Computed values

IrGe₄As₃ (P1, No. 1) by r²SCAN+rVV10 => volumetric mass density 7.41 g/cm^3, formation energy with respect to competing phases 45 meV/atom, cohesive energy per atom 4.33 eV/atom
Rh₂NbAl (I4/mmm, No. 139) by revTPSS => volumetric mass density 9.24 g/cm^3, electronic DOS g(E_F) 0.47 per eV per atom
Sr₁₀La₂Cu₃O₆N₆ (Immm, No. 71) by r²SCAN => E_surf for the lowest-energy termination of the most easily formed face 0.63 J m⁻²
Hg₂CdSe₂S (Cmc2₁, No. 36) by r²SCAN+rVV10 => elongation of the Wulff shape 1.47, flatness of the Wulff polyhedron 1.14, Wulff area fraction of the main facet family 30 %, weighted surface energy of the Wulff shape 0.36 J m⁻², formation energy of a 5 nm nanoparticle -0.309 eV/atom, ECS sphericity 0.90